First-principles data

compound, symmetry, method, result
Mg3Ag12Ga, #123, r2SCAN, ρλ along the worst axis 11.3 ×10⁻¹⁶ Ω m²
CaGaAs, #63, r2SCAN, ρλ along the worst axis 428 ×10⁻¹⁶ Ω m²
CoNi5Ir6, Immm, r2SCAN, ρλ along the worst axis 11.1 ×10⁻¹⁶ Ω m²; transport spin polarization Pt 4 %
WRh2Pt4, #12, r2SCAN, ρλ along the worst axis 14.1 ×10⁻¹⁶ Ω m²
YZrAs2, R-3m, r2SCAN, ρλ along the worst axis 16.6 ×10⁻¹⁶ Ω m²
Y3MgCu4, #166, r2SCAN, ρλ along the worst axis 14.6 ×10⁻¹⁶ Ω m²
FeCo6Al5, #65, r2SCAN, ρλ along the worst axis 70.5 ×10⁻¹⁶ Ω m²
La2LuS3, #164, r2SCAN, ρλ along the worst axis 15.0 ×10⁻¹⁶ Ω m²
HfZrNi, #46, r2SCAN, ρλ along the worst axis 21.8 ×10⁻¹⁶ Ω m²
Sc3Hf4, #176, r2SCAN, ρλ along the worst axis 22.9 ×10⁻¹⁶ Ω m²
Cu8Ge2As, #71, r2SCAN, ρλ along the worst axis 16.0 ×10⁻¹⁶ Ω m²
Pd6GeBi, #123, r2SCAN, ρλ along the worst axis 24.4 ×10⁻¹⁶ Ω m²
Cr7C3, Pnma, r2SCAN, ρλ along the worst axis 46.4 ×10⁻¹⁶ Ω m²
Ti3Ir2CuGaAl2, #38, r2SCAN, ρλ along the worst axis 80.0 ×10⁻¹⁶ Ω m²; transport spin polarization Pt -13 %
LaPt4Al6, #187, r2SCAN, ρλ along the worst axis 20.9 ×10⁻¹⁶ Ω m²
CrPd8Pt2, C2/m, r2SCAN, ρλ along the worst axis 9.70 ×10⁻¹⁶ Ω m²; transport spin polarization Pt 6 %
NiPd3Zn4, #139, r2SCAN, ρλ along the worst axis 17.4 ×10⁻¹⁶ Ω m²
Y6InSi2, #71, r2SCAN, ρλ along the worst axis 55.6 ×10⁻¹⁶ Ω m²; transport spin polarization Pt 1 %
Ta3NiC, #63, r2SCAN, ρλ along the worst axis 21.1 ×10⁻¹⁶ Ω m²
Ca8RuAg2, Cm, r2SCAN, ρλ along the worst axis 36.6 ×10⁻¹⁶ Ω m²
Ti3TaC2N2, R-3m, r2SCAN, ρλ along the worst axis 8.48 ×10⁻¹⁶ Ω m²
Zr3Mn2Rh, P4/mmm, r2SCAN, ρλ along the worst axis 86.1 ×10⁻¹⁶ Ω m²
ScMgCu4Al2, #123, r2SCAN, ρλ along the worst axis 18.8 ×10⁻¹⁶ Ω m²
YScIr2Ge4, #71, r2SCAN, ρλ along the worst axis 43.9 ×10⁻¹⁶ Ω m²